DFT results

- thortveitite-type In2Ge2O7: r2SCAN+rVV10 formation energy per atom -1.9 eV per atom
- Sn10RhMg6SbO30 (#8): HSE06 formation energy per atom -1.9 eV per atom